Simulation summary

PBEsol+DMFT predicts that orthorhombic SnZnAuTi [Pmmm] has a largest lasting moment of a d shell in the paramagnet of 0.231 μB, a largest instantaneous moment of a d shell of 1.725 μB and a mass enhancement of the quasiparticles of 1.232.
PBEsol+DMFT gives CrB-type MoB (ε_biax = +0.8% in the (001) plane) a largest lasting moment of a d shell in the paramagnet of 0.048 μB, a largest instantaneous moment of a d shell of 1.720 μB and a mass enhancement of the quasiparticles of 1.089.
PBEsol+DMFT predicts that trigonal VNbTaN3 [P3] has a largest lasting moment of a d shell in the paramagnet of 0.163 μB, a largest instantaneous moment of a d shell of 1.706 μB and a mass enhancement of the quasiparticles of 1.212.
PBEsol+DMFT gives marcasite-type RuN2 a largest lasting moment of a d shell in the paramagnet of 0.134 μB, a largest instantaneous moment of a d shell of 1.465 μB and a mass enhancement of the quasiparticles of 1.192.